Rb3K2LiP2 in R-3m
functional: DD-RSH-CAM
calculated smallest direct gap: 2.001 eV

Mn2IrCo2CuAl2 in P-4m2, P-4m2 order with 67% unlike pairs
functional: r2SCAN meta-GGA
calculated band gap: 0.0 eV

ordered Sc0.25Ga0.5Al0.25N in Pmm2, no. 25
functional: WC
electron effective mass: 0.28 electron masses

CsAuO in Cmcm, no. 63
functional: DFT (PBEsol)
remark: without LO-TO splitting
highest zone-center phonon: 530 cm⁻¹

Rb4CuAu3O8 in Cm, no. 8, at 2 GPa
functional: PET-OMAD-S (machine-learned potential)
volume: 19 Å³ per atom

ScSb3Se6 in R-3m, no. 166
functional: EV93
calculated band gap: 0.2 eV

MnFe2Ni5 in Cmmm, no. 65
functional: PET-OMat-S (machine-learned potential)
remark: without LO-TO splitting
highest zone-center phonon: 302 cm⁻¹

NpAl3 in Pm-3m, no. 221
functional: HSE06 hybrid DFT
remark: not the ground state
density of states within about 0.2 eV of the Fermi level: 0.701 states/eV per atom
spin polarisation near the Fermi level: 61.93 %
largest spin moment on one atom: 3.248 μB
observed: ordered moment 1.2 μB (AuCu3 type, for Np, neutron diffraction or Mössbauer)

InAl2B2As5 in P1, no. 1, P1 order with 50% unlike pairs
functional: r2SCAN meta-GGA
calculated band gap: 0.8 eV

TiMoRu2 in P4/mmm, no. 123
functional: AM05
mean Fermi velocity: 4.212 10⁵ m/s

TiFeNiZn in F-43m, on the lattice of TiFeNiAl
functional: DFT (PBEsol)
mean distance to the nearest neighbour: 2.504 Å
mean distance from the Zn site to its 8 nearest neighbours: 2.504 Å

La9Co2NiBi3 in P-3m1, -1.2% uniaxial strain along [1-100]
functional: DFT (PBEsol)
energy relative to the unstrained cell: 0.753 meV/atom
uniaxial stress, positive in tension: -0.670 GPa

C5H10N10O2 in P-1, no. 2, at 2 GPa
functional: r²SCAN+D3(BJ)-ATM
remark: doubtful
hole mass (harmonic mean over directions): 6.527 m_e

helium in P63/mmc, no. 194
functional: DFT-LDA
calculated band gap: 17.1 eV

Y2Ni4In3 in P-3m1, no. 164
functional: AM05
density of states within about 0.2 eV of the Fermi level: 0.659 states/eV per atom

CaZrPI in R3m, no. 160, on the lattice of SrZrPI
functional: sX-LDA
mean Fermi velocity: 1.443 10⁵ m/s